First-principles data

r2SCANh predicts that PbLu15W7TcO48 in P1 has a calculated band gap E_g of 1.37 eV. r2SCAN+rVV10 predicts that Au2 Br2 Cs3 K1 in P4/mmm has a formation energy from the elements of -1.17 eV per atom. r2SCAN predicts that ScCuSi in Pnma has a magnetization M of 0.00 Bohr magnetons per atom. HSEsol predicts that Al16 As31 Ga15 Si2 in R3m has a ρ of 4.46 g/cm³ and a formation energy ΔE_cp relative to the most competing phases of 29 meV atom⁻¹. r2SCAN gives manganese disilicide in Cmce a formation energy from the elements of -0.21 eV per atom. r2SCAN+rVV10 predicts that NaBi15O8F32 in P1 has an atomic volume of 13.6 Å3/atom. r2SCAN gives Ru1 Sb1 Sr1 Ti2 in P4/nmm an atomic volume of 22.4 Å3/atom. r2SCAN+U predicts that the nickel sulfate(011) surface in Cmcm (on: cation) has an energy of adsorption of H₂O at a metal or metalloid ion site of -1.39 eV, an energy of adsorption of NH₃ at a metal or metalloid ion site of -1.66 eV and a H₂O adsorption energy minus NH₃ adsorption energy on a metal/metalloid cation of 0.27 eV. r2SCAN+U gives Ni5FeO6 in C2/m an elastic shear modulus of 97 GPa and an elastic modulus of 252 GPa. GW (G₀W₀@r2SCAN) predicts that Cu3 Hf5 In3 Pt2 Sn2 in C2 (start: r²SCAN) has a calculated band gap E_g of 0.28 eV. r2SCAN gives the Na2 Se2 Sn1(211) surface in P2/c a surface energy γ of 0.20 J m-2. r2SCAN gives the (211) surface of Ni2Pt3 in P4/m an E_vac − E_F of 5.16 eV. r2SCAN gives silicon nitride in C2/m a ρ of 2.77 g/cm³, a formation energy ΔE_cp relative to the most competing phases of 92 meV atom⁻¹ and an E_coh per atom of 5.93 eV per atom. In experiments on Si3N4 (phase not stated), the density is 3.18 g/cm³ (ceramic, >99% pure). In experiments on Si3N4 (α, P31c), the cohesive energy is 3993.2 kJ/mol. r2SCAN gives N1 Os1 Re4 in P-6m2 an elastic shear modulus of 231 GPa and an elastic modulus of 585 GPa. r2SCAN+U gives Ba1 O17 V10 in C2/c a formation energy from the elements of -2.61 eV per atom. r2SCAN predicts that Co47RuSi23B in Pm has a ρ of 7.78 g/cm³, a formation energy ΔE_cp relative to the most competing phases of 26 meV atom⁻¹, an E_coh per atom of 5.04 eV per atom and a D(E_F) of 0.48 per eV per atom.